Calculated properties

formula & symmetry & functional & result \\
\hline
MgBNi3 & Pm-3m & LDA & density of states N(E) averaged over approximately E$_F$ ± 0.2 eV 0.724 states/eV per atom \\
anti-rutile Ti$_2$N & - & GGA-PBEsol & density of states N(E) averaged over approximately E$_F$ ± 0.2 eV 0.480 states/eV per atom; Voigt–Reuss–Hill shear modulus 126.2 GPa; polycrystalline Young's modulus (Hill) 317.5 GPa; c$_{11}$ 321.6 GPa; c$_{12}$ 207.1 GPa; c$_{13}$ 113.0 GPa \\